Calculated properties

DFT-r2SCAN gives a (0 0 1)-oriented surface of ThAsTe [P4/nmm, tetragonal] a WF of 4.44 eV. r2SCAN+rVV10 gives a (1 0 1̄)-oriented surface of K₂Cr₃Te₆ [C2/m, monoclinic] a WF of 4.49 eV. r2SCAN+rVV10 gives a (32̄1̄2)-oriented surface of Nb₈Fe [R3̄, rhombohedral] a WF of 3.86 eV. DFT-r2SCAN predicts that a (1 1 1)-oriented surface of LaNiCuSn₂ [P4/nmm, tetragonal] (spin polarization neglected) has a WF of 3.91 eV. DFT-r2SCAN predicts that a (1 0 0)-oriented surface of SrCu₃Si₂ [C2/m, monoclinic] has a WF of 3.39 eV. DFT-r2SCAN predicts that a (101̄2)-oriented surface of kappa-phase Hf₉Mo₄Co (spin polarization neglected) has a WF of 3.80 eV. DFT-r2SCAN gives a (0 1 0)-oriented surface of Ta₂BC [Cmcm, orthorhombic] a WF of 4.42 eV. DFT-r2SCAN gives a (011̄5)-oriented surface of Y₃N₂ [R3̄m, rhombohedral] a WF of 2.56 eV. DFT-r2SCAN gives a (1 5 0)-oriented surface of Hf₂CuGe₄ [Cmcm, orthorhombic] a WF of 4.59 eV. r2SCAN+rVV10 predicts that a (1 0 9)-oriented surface of Pt₄Au₅ [I4/mmm, tetragonal] has a WF of 5.53 eV. r2SCAN+D4 gives the (10-14) surface of Bi10Te3 [R-3m] a WF of 4.08 eV. r2SCAN+rVV10 gives a (1 1 0)-oriented surface of Ta₈Os [I4/mmm, tetragonal] a WF of 4.98 eV.